Computed values

Q: What does PBEsol give for RuOs [P-3m1, trigonal] (2/2 superlattice)?
A: The density of states within about 0.4 eV of the Fermi level is 0.708 states/eV per atom, the Drude plasma energy (mean over directions) is 8.481 eV, the Drude plasma energy (in the basal plane) is 8.192 eV, the Drude plasma energy (along c) is 9.031 eV, the resistivity times mean free path, ρλ (mean over directions) is 5.087 10⁻¹⁶ Ω m² and the resistivity times mean free path, ρλ (in the basal plane) is 5.594 10⁻¹⁶ Ω m².

Task: estimate the PET-OMAD-S (machine-learned potential) result for SnPb<sub>3</sub>Se<sub>4</sub> [R3m, rhombohedral].
Answer: formation energy -0.51 eV per atom

Task: estimate the PET-OMat-S+D3(BJ) (machine-learned potential) result for HfZrS4 [P-3m1] (2 + 2 superlattice).
Answer: volume 21.7 Å³ per atom

Task: estimate the optB88-vdW result for LaPd<sub>2</sub>Ga<sub>2</sub> [P4/nmm, tetragonal].
Answer: volume 20.2 Å³ per atom

Q: What does PBE give for In2AlGaP4 [Pc] (2 + 2 superlattice)?
A: The volume is 23.6 Å³ per atom.

Q: What does PBEsol+D3 give for a sheet of InS?
A: The electron affinity is 4.78 eV.

Task: estimate the PBEsol result for MnCoPtNi [P4mm, tetragonal].
Answer: calculated band gap 0.00 eV

Task: estimate the PET-OMAD-S (machine-learned potential) result for Hg4TeSSe2 [P3m1, No. 156] (1/1 SL).
Answer: elastic constant C44 11.43 GPa, Poisson's ratio (Hill average) 0.379, longitudinal speed of sound in a polycrystal 2.849 km/s, transverse speed of sound in a polycrystal 1.256 km/s and elastic Debye temperature 136.9 K

Task: estimate the SevenNet-0 (machine-learned potential) result for Al<sub>2</sub>AsP [R3m, rhombohedral] (1/1 superlattice).
Answer: formation energy -0.57 eV per atom

Q: What does MACE-MPA-0 (machine-learned potential) give for GeSiO4 [P21]?
A: The volume is 15.9 Å³ per atom.

Q: What does r2SCAN give for InGaSeS [Pm, monoclinic] (1/1 superlattice) (remark: doubtful: it includes the strain energy of another functional's geometry)?
A: The formation energy is -0.62 eV per atom.

Task: estimate the PET-OMat-S+D3(BJ) (machine-learned potential) result for Ca<sub>2</sub>SrMgSi<sub>2</sub> [P2<sub>1</sub>/c, monoclinic] (2/2 superlattice).
Answer: formation energy -0.41 eV per atom